First-principles data

monoclinic Al3InNP2As [No. 6] by r²SCAN -> density 3.761 g/cm³, mean NN distance 2.197 Å, cell parameter a 6.155 Å, lattice constant b 3.721 Å, cell parameter along the c axis 6.685 Å, lattice angle β of the conventional cell 91.52 deg
cubic Mn2CoAl [No. 216], +1% uniaxial strain along [001] by mBJ -> theoretical energy band gap 0.00 eV
rhombohedral YHgNS [No. 166] by optB86b-vdW (remark: doubtful: it includes the strain energy of another functional's geometry) -> E_form -0.65 eV per atom
MoAu3 [R-3m] by PBEsol -> N(E) within ~0.2 eV of EF 0.676 states/eV per atom, Fermi velocity averaged over the Fermi surface 5.168 10⁵ m/s, Voigt–Reuss–Hill shear modulus 29.72 GPa, VRH-averaged elastic modulus E 84.94 GPa, C11 248.7 GPa, C12 210.8 GPa